DFT results

| compound | system | theory | remark | result |
|---|---|---|---|---|
| interstitial O in amorphous In-Ga-Zn oxide (In:Ga:Zn = 1:3:6) | charge 0, as a peroxide ion, with O bonded to Zn at 2.04 Å, In at 2.27 Å, Zn at 2.34 Å, and O bonded to Zn at 1.99 Å, Zn at 2.12 Å | r2SCAN | a learned potential made the glass | O-O bond length 1.520 Å; highest harmonic wavenumber of the defect's atoms, with the host held 802 cm-1; mean Bader charge of that O -0.71 e |
| m-zirconia | O–Ti defect pair (O_i–Ti_Zr), charge +2, C1 symmetry, local vibrational mode: the only one | PBEsol at r²SCAN's lattice | its lab check passed, but had no case like this | harmonic wavenumber 841 cm-1 |
| CC(C)O on Ru(10-15) | - | optB88-vdW//rev-vdW-DF2 | the same calculation in rev-vdW-DF2 missed its lab check | formation energy (against CH4(g), H2O(g) and H2(g)) 3.89 eV |
| the reaction CH3N(C)CH2C* → CH3NC* + CH2C* on Al/Co-terminated CoAl(110) | - | harmonic transition-state theory on optB88-vdW//rev-vdW-DF2 | the same calculation in rev-vdW-DF2 missed its lab check on barriers | log10 of the forward rate constant in s⁻¹ (200 °C) 5.1; log10 of the forward rate constant in s⁻¹ (300 °C) 6.8; log10 of the forward rate constant in s⁻¹ (400 °C) 8.0; log10 of the backward rate constant in s⁻¹ (300 °C, per site at unit coverages) 3.0 |